Calculated properties

Task: estimate the HSE06 result for a neutral interstitial B atom in Au₅Cu₃Sn₈ (space group P-3m1) (48 atoms per supercell).
Answer: density of states within about 0.4 eV of the Fermi level 0.313 states/eV per atom

Q: What does LDA+U give for Ir replacing Ti in ilmenite-type MgTiO₃ (substituted fraction x = 1/8)?
A: The net spin moment of the cell is 1 μB and the largest spin moment on one atom is 0.581 μB.

Q: What does r2SCAN give for the (10-11) facet of Ni₃In₂ (space group P6₃/mmc) (8.5 Å thick film)?
A: The work function is 4.4 eV.

Task: estimate the AM05 result for Ti₃AuC (space group Pm-3m).
Answer: density of states within about 0.4 eV of the Fermi level 0.720 states/eV per atom

Q: What does PBEsol give for Zn₄Al (space group R-3m)?
A: The lowest optical phonon at the zone centre (negative if imaginary) is 60.06 cm⁻¹.

Task: estimate the SCAN+rVV10 result for the (001) facet of Mg₂SiO₄ (space group Fddd) (13.5 Å thick film).
Answer: electron affinity 3.1 eV

Task: estimate the HSE12 result for Hf replacing Ba (site 2 of 3) in Ba₃LaTi₄O₁₂ (space group P4/mmm) (substituted fraction x = 1/6).
Answer: density of states within about 0.4 eV of the Fermi level 0.237 states/eV per atom

Q: What does r2SCAN give for the (100) facet of Zr₃W₃N₄ (space group C2) (7.8 Å thick film)?
A: The computed band gap is 0.0 eV.

Task: estimate the r2SCAN result for a neutral C interstitial in Nb4IrPd3Si4 (space group Pm) (24-atom cell).
Answer: largest shift of a host atom 0.157 Å

Task: estimate the r2SCAN result for a (100) film of SrZn2As2 (about 8 Å thick (on the ordered crystal's own axes), with Sb for the outermost As).
Answer: density of states within about 0.2 eV of the Fermi level 0.308 states/eV per atom

Q: What does PBEsol give for Se substituting for Te in Nb3Te (space group Pm-3n) (1 in 8)?
A: The substitution energy is 0.1 eV.

Q: What does r2SCAN give for the neutral W vacancy in ZrTa₂WC₄ (space group I-4m2) (supercell size: 32 atoms, reference: pure elements)?
A: The formation energy is 2.3 eV.

Q: What does r2SCAN give for the (10-10) surface of V2W (space group P-3m1) (14.7 Å film)?
A: The density of states within about 0.2 eV of the Fermi level is 1.225 states/eV per atom.

Q: What does EV93 give for SrY4Rh5 (space group P4/mmm) (remark: doubtful)?
A: The density of states within about 0.2 eV of the Fermi level is 0.495 states/eV per atom.

Task: estimate the HSE06 result for Mn replacing Ge in stannite Cu₂ZnGeSe₄ (substituted fraction x = 1/4) (remark: doubtful: the run may have ended in a false, metastable or unconverged electronic or spin state).
Answer: computed widest gap near the Fermi level 0.364 eV and computed gap between filled and empty levels 0.000 eV
Experimentally, undoped Cu2ZnGeSe4 (tetragonal) has a band gap of 1.63 eV.

Q: What does r2SCAN give for the (100) facet of LaCoAl (space group P2₁/c) (9.4 Å thick film)?
A: The density of states within about 0.2 eV of the Fermi level is 0.787 states/eV per atom.

Task: estimate the MS-B86bl result for the (100) facet of Ta₂Nb₄CN₅ (space group C2/m) (5.6 Å thick film).
Answer: density of states within about 0.2 eV of the Fermi level 0.452 states/eV per atom

Q: What does r2SCAN+rVV10+SOC give for Au₂ZnAl₂ (space group Pmmn)?
A: The density of states within about 0.2 eV of the Fermi level is 0.227 states/eV per atom.

Q: What does r2SCAN+D3(BJ) give for neutral Ru on the In site in RuIn₂BiO₈ (space group Cmmm) (24 atoms per supercell) (remark: doubtful: the cells may be in different spin or electronic states, so their differences needn't come from the stated change)?
A: The net spin moment of the cell is 6.973 μB and the largest spin moment on one atom is 1.642 μB.

Task: estimate the rev-vdW-DF2 result for Y₂In₂SeS₅ (space group Cm).
Answer: volume 26 Å³/atom

Q: What does r2SCAN give for Nb4ZnAlC2 (space group P-6m2)?
A: The density of states within about 0.4 eV of the Fermi level is 0.427 states/eV per atom.

Task: estimate the LDA result for N replacing S (site 2 of 5) in Mo₃S₅Se (space group P3m1) (substituted fraction x = 1/20).
Answer: computed gap between filled and empty levels 0.000 eV

Q: What does SOGGA give for neutral W on the Rh site (site 2 of 3) in WRh₃ (space group C2/m) (32 atoms per supercell)?
A: The density of states within about 0.4 eV of the Fermi level is 0.754 states/eV per atom.

Task: estimate the r2SCAN+SOC result for Ca₂RhPt₃Sn₄ (space group P-4m2).
Answer: density of states within about 0.4 eV of the Fermi level 0.436 states/eV per atom